crystal; space group; case; method; remark; result
InS6Sb2Sc; R3m, rhombohedral; under biaxial strain of +1.5% in the (0001) plane; optB88-vdW; -; calculated band gap 0.76 eV
BaLi2O4Zr; I-42m, tetragonal; -; DFT-HSE06; -; "density 4.517 g/cm³; mean distance to the nearest neighbour 2.084 Å; lattice constant a 5.556 Å; lattice constant c 7.297 Å; mean distance from the Zr site to its 4 nearest neighbours 1.968 Å"
Br2Cl4Cs2Hf; I4/mmm, tetragonal; -; DFT-PBEsol; doubtful; electron effective mass 1.61 m_e
Cu5Ru; Cmmm, orthorhombic; -; MACE-MPA-0 (machine-learned potential); without LO-TO splitting; highest zone-center phonon 229 cm-1
SrSnS2; R-3m; -; vdW-DF2; -; electron effective mass 0.28 m_e
Al2CuY; Cmcm, orthorhombic; -; DFT-PBEsol; -; volume 17.7 Å³/atom
Zr6GaAl; P-6m2; -; PET-OMat-S (machine-learned potential); without LO-TO splitting; highest zone-center phonon 258 cm-1
CGe3Pb2Si2; Cm, monoclinic; -; LAK; doubtful: it includes the strain energy of another functional's geometry; formation energy 0.46 eV/atom
Ge2Bi2Te3Se3; Cm; -; HSE06+D3(BJ); doubtful: it includes the strain energy of another functional's geometry; energy of mixing from GeBiTe3 and GeBiSe3 in the P-31m structure 9.788 meV/atom
Cu3Ni; Pm-3m, cubic; -; DFT (LDA); -; volume 10.7 Å³/atom
NiAs-type magnesium telluride; P63/mmc, hexagonal; shear strain of +3% between the [1-100] and [11-20] directions; MACE-MPA-0 (machine-learned potential); -; "energy relative to the unstrained cell 1.621 meV/atom; shear stress 0.651 GPa"
Pt2S6Zr; C2/m, monoclinic; -; DFT (LDA); doubtful; electron effective mass 0.78 m_e
Br4InNaRb2; P2/m, monoclinic; -; rev-vdW-DF2; -; electron effective mass 0.59 m_e
AlCo5; Cmmm, orthorhombic; -; DFT (LDA); -; magnetic moment 1.06 μB/atom
AlGaPo4Sr; I222, orthorhombic; -; rev-vdW-DF2; -; formation energy -0.58 eV/atom
InLiTiZr; P4mm, tetragonal; -; rSCAN; doubtful; mean Fermi velocity 2.540 10⁵ m/s
Ir2O8RuV; Immm, orthorhombic; -; DFT-r2SCAN; -; "spin polarisation near the Fermi level 16.28 %; highest zone-centre vibration of the computed cell 721.7 cm⁻¹; largest spin moment on one atom 0.984 μB"
Ge2Si2Y; P-3m1, trigonal; -; vdW-DF2; -; density of states within about 0.2 eV of the Fermi level 0.613 states/eV per atom
In6O12W; R-3, rhombohedral; under uniaxial strain of -3.6% in the [0001] direction, other dimensions fixed; DFT-r2SCAN; without LO-TO splitting; highest zone-center phonon 862 cm-1
Cs3FrI4; Cmmm, orthorhombic; -; DFT-PBEsol; -; volume 56.5 Å³/atom
Li2CuAsS4; I-42m; -; DFT (LDA); -; "shear modulus (Hill average) 17.13 GPa; Young's modulus (Hill average) 46.30 GPa; elastic constant C11 75.56 GPa; elastic constant C12 53.78 GPa; elastic constant C13 37.62 GPa"
MgCdSSe; Pmm2; at 0.5 GPa; DFT-r2SCAN; without LO-TO splitting; highest zone-center phonon 340 cm-1
NbZn2; P6/mmm, hexagonal; -; WC; without LO-TO splitting; highest zone-center phonon 276 cm-1
MgB2GeN4; I-42m; -; HISS; -; calculated smallest direct gap 5.273 eV